DFT results

[r2SCAN+rVV10//rev-vdW-DF2] the reaction BHCl* → BH* + Cl* on W(110) (remark: the same calculation in rev-vdW-DF2 missed its lab check): Ea from the adsorbed reactant = 0.39 eV
[transition-state theory on RPBE with PBEsol's prefactor] Ru adatom on a pseudomorphic monolayer of Co on Ru(0001) (remark: not checked against measurements; the adatom is metastable, as it's lower once it enters or rearranges the surface; it's partly embedded in the top layer; the program warned about an electronic state; functionals disagree on its spin; the added element's arrangement is assumed): single-path hopping rate in the most favorable direction at 25 °C = 9e+10 s⁻¹, single-path hopping rate in the most favorable direction at 100 °C = 2.1e+11 s⁻¹
[DD-r2SCAN] beta-Si3N4 (P63/m), B on Si's site next to C on N's site, in its lowest form at each charge (remark: the supercell may bias an open shell's anisotropy; not checked against measurements): formation energy shift per percent of tensile biaxial (001) strain, q = +1, at EF = EV = -215 meV/%, lowest slope of formation energy vs. tensile strain among defect orientations, uniaxial stress along [100], charge +1, Fermi level at the valence band maximum = -85 meV/%, max. dE_f/dε over orientations (uniaxial stress ∥ [100], tensile ε > 0, q = +1, EF = E_VBM) = -23 meV/%
[ωB97X-D3(BJ)] gaseous VO(OMe)2⁻, triplet, anion of: dimethoxooxovanadium: stockholder (Hirshfeld) charge on V = 0.32 e, Hirshfeld charge of the lone O atom attached to the central V atom = -0.53 e, Hirshfeld fragment charge of each methoxido ligand = -0.40 e, spin population (Hirshfeld) of the vanadium atom = 1.95, integrated spin density on the monoatomic O ligand of the central V (Hirshfeld partitioning) = -0.07, Hirshfeld spin population ρs of each OCH₃ ligand = 0.06
[r2SCAN on HSE06 geometries] InGaZnO4 (P2/m), Mg on Zn's site next to interstitial O, Ga and Zn ordered in rows, charge +1, spin 1/2, about Cs symmetry, nucleus: O with 2 Ga at 1.86 to 2.14 Å, 1 Mg at 1.97 Å and 1 Zn at 1.98 Å, 2.58 Å from the atom with the most spin, mean of 2 alike (remark: in a test radical the isotropic part was over 25% off the all-electron value): a_iso(¹⁷O) = -8.54 MHz, anisotropic ¹⁷O hyperfine coupling constant b (A∥ = a + 2b) = -8.21 MHz
[DFT-r2SCAN] amorphous oxide with a metal composition of In:Ga:Zn = 10:1:1, O atom (bonded to 3 In; 2.68 Å from the defect) at an O vacancy holding two H (charge 0; as two H on metals; the missing O was bonded to 4 In; nearest metals In at 2.1 Å, In at 2.2 Å, In at 2.3 Å, In at 2.3 Å and In at 3.4 Å) (remark: not checked against measurements; a learned potential made the glass; with the core hole its sign may differ): initial-state oxygen 1s core-electron binding energy minus its mean value in the film without defects = -0.71 eV, O 1s BE shift (initial state only, same atom, defective minus pristine) = 0.01 eV
[r2SCAN on HSE06 geometries] 4H-SiC, B_{Si} center, 4H polytype, charge 0, spin 1/2, on the hexagonal site of Si, about Cs symmetry, nucleus: C with 1 B at 1.66 Å and 3 Si at 1.90 to 1.92 Å, 3.14 Å from the atom with the most spin (remark: in a test radical the isotropic part was over 25% off the all-electron value): isotropic ¹³C hyperfine coupling constant = 10.4 MHz, b(¹³C) (where A∥ = a + 2b) = 4.03 MHz
[rev-vdW-DF2] CH3CH2CH2CH adsorbed on the Al/Sc termination of Al3Sc(111): net Bader charge of the adsorbate = -1.36 e, adsorption-induced work function change at a coverage of one adsorbate per 1.16 nm² = -0.40 eV, highest-frequency harmonic mode of the adsorbate = 3012 cm-1
[DFT-PBEsol] rutile TiO2, (001) film strained 50% of the way to the lattice of MoO2, space group I-4 (remark: not checked against measurements): strain energy relative to the unstrained cell = 41.9 meV per formula unit, ⟨σ∥⟩ (tension positive) = 7.0 GPa, imposed biaxial strain (positive values are tensile) = 2.75 %
[transition-state theory on RPBE with PBEsol's prefactor] a single Ir adatom on Rh(111) under 3% of biaxial tension (remark: not checked against measurements; functionals disagree on its spin): single-path hopping rate in the most favorable direction at 25 °C = 500000 s⁻¹, single-path hopping rate in the most favorable direction at 100 °C = 1.2e+07 s⁻¹, single-path hopping rate in the most favorable direction at 250 °C = 4.2e+08 s⁻¹, single-path hopping rate in the most favorable direction at 400 °C = 3.1e+09 s⁻¹
[PBE0-D3(BJ)//ωB97X-D3(BJ)] gas-phase dissociative ionization e⁻ + Mo(NtBu)Me2 → Mo(NtBu)Me + CH3⁺ + 2 e⁻ (remark: not checked against measurements): 0 K thermochemical threshold energy = 12.58 eV
[ωB97M-V//ωB97X-D3(BJ)] gaseous Si(OtBu), name: (tert-butoxo)silicon (remark: not checked against measurements): vertical ionization energy = 6.15 eV, adiabatic ionization energy = 5.68 eV, EA_v = 0.14 eV, EA_adiab = 0.31 eV, vertical photodetachment energy of the anion = 0.44 eV
[DFT-HSE06] W-for-In substitution with H introduced near the bixbyite In2O3(001)/amorphous Al2O3 heterointerface, depth into In2O3 (bixbyite) from interface 1: 3.7 Å (remark: one site in one model; the passivant doesn't stay bonded at the defect): total spin magnetisation in charge state +3 = 1 μB, max. Hirshfeld spin per atom (W, q = +3) = 0.77 μB
[LAK + Landauer transport] the Σ3 (441)/(225)[1-10] asymmetric tilt grain boundary in fcc Ag (remark: the same calculation in r2SCAN missed its lab check): specific resistance = 0.0868 fΩ m², electron reflection coefficient R (mean), (441) side incidence = 8.70 %, electron reflection coefficient R (mean), (225) side incidence = 5.56 %, ballistic Landauer conductance per unit area = 0.8221 ×10¹⁵ S/m²
[B2GP-PLYP-D3(BJ)//ωB97X-D3(BJ)] dissociation of TaFCl2 into TaCl2 and F in the gas phase (remark: not checked against measurements; a ground state's spin is unsure): bond dissociation energy at 0 K = 6.43 eV
[RPBE//rev-vdW-DF2] dissociation of adsorbed Mo(CO)6 into adsorbed Mo(CO)5 and CO on the Si-terminated (112) surface of tetragonal MoSi2 (remark: the reactant is unbound in this method, so this means little): Ea from the adsorbed reactant = 0.82 eV
[r2SCAN+rVV10//rev-vdW-DF2] HF(ads) on Mo5Si3(110) with Si termination (remark: the same calculation in rev-vdW-DF2 missed its lab check): ΔE_ads (negative for stable adsorption) = -0.22 eV
[r2SCAN on PBEsol geometries] Ru2Si (Pnma, orthorhombic), random vacancies on the Si sublattice, 6.2 defects per 100 lattice sites, i.e. 19% of the Si sublattice (remark: many defects may have changed form on relaxing; a cell changed shape, which a film might not allow; not fully relaxed): approx. Si share of PDOS(EF) = 1 %, approx. Ru share of PDOS(EF) = 99 %
[r2SCAN on HSE06 geometries] rutile SnO2 (P42/mnm), Fe on Sn's site, charge 0, spin 2, about D2h symmetry, nucleus: O with 3 Sn at 2.05 to 2.07 Å, 3.79 Å from the atom with the most spin, mean of 4 alike: ¹⁷O quadrupolar coupling constant CQ = 6.30 MHz, N↑ − N↓ in the atom's Voronoi cell = 0.007 electrons
[rev-vdW-DF2//r2SCAN+rVV10] amorphous Al2O3 surface with an OH density of 7.2 nm⁻², reaction Mo(MeCp)(CO)2(NO) → Mo(MeCp)(CO)(NO)* + CO (Mo(MeCp)(CO)2(NO) = dicarbonyl(methylcyclopentadienyl)(nitrosyl)molybdenum) at a full inhibitor layer of (dimethylamino)trimethylsilane (bound by SiMe3(NMe2) + H* → SiC3H9* + C2H7N; 2.7 per nm²), less one molecule per cell,, supercell area of 1.11 nm² (remark: not checked against measurements; one patch of a glass that a learned potential made; the slab has a lower form): reaction energy to the adsorbed products, relative to the separated reactants = -0.30 eV, reaction energy from the separated reactants to the separated products = 0.04 eV
[DFT-r2SCAN] amorphous oxide with a metal composition of In:Ga:Zn = 2:3:1, In atom (bonded to 6 O; 3.26 Å from the defect) at interstitial H (charge -1; as a hydroxyl; nearest metals Ga at 2.5 Å, In at 2.5 Å, Ga at 2.6 Å, Ga at 3.0 Å and Ga at 3.0 Å) (remark: not checked against measurements; a learned potential made the glass; it may ionize in a larger cell; metals trap two of the electrons, and in HSE06 such forms are almost never as stable as charge +1; without the cell's charged background, about 0.2 eV higher per unit of positive charge; with the core hole its sign may differ): initial-state indium 1s core-electron binding energy minus its mean value in the film without defects = -0.48 eV, In 1s BE shift (initial state only, same atom, defective minus pristine) = 0.02 eV
[r2SCAN+rVV10] wurtzite Al0.75Sc0.25N with La on 16.7% of the cation sites, (0001) film at +1% biaxial strain, one quasi-random Al28Sc12La8N48 cell (remark: this method missed its lab check): thickness-mode electromechanical coupling coefficient kt² = 14.7 %
[DFT-r2SCAN] amorphous oxide with a metal composition of In:Ga:Zn = 5:1:6, In atom (bonded to 4 O; 3.74 Å from the defect) at an O vacancy (charge +2; the missing O was bonded to 2 In and 2 Zn; nearest metals Zn at 1.9 Å, In at 2.2 Å, In at 2.3 Å, Zn at 2.6 Å and Ga at 3.2 Å) (remark: not checked against measurements; a learned potential made the glass; without the cell's charged background, about 0.2 eV higher per unit of positive charge; with the core hole its sign may differ): initial-state indium 1s core-electron binding energy minus its mean value in the film without defects = 0.45 eV, In 1s BE shift (initial state only, same atom, defective minus pristine) = -0.12 eV
[harmonic transition-state theory on r2SCAN+rVV10//rev-vdW-DF2] decomposition step of surface-bound cyclic CH(CH3)CH2CH2CH2CH2 to cyclic C(CH3)CH2CH2CH2CH2 plus adsorbed H on Ir(211) (remark: the same calculation in rev-vdW-DF2 missed its lab check on barriers): lg(k_fwd/s⁻¹) at 200 °C = 11.2, lg(k_fwd/s⁻¹) at 300 °C = 11.3, lg(k_fwd/s⁻¹) at 400 °C = 11.4, 300 °C reverse rate constant per site at unit coverages, log10(k/s⁻¹) = 3.5, log10 of the reaction probability per incident gas molecule at 300 °C = 0.0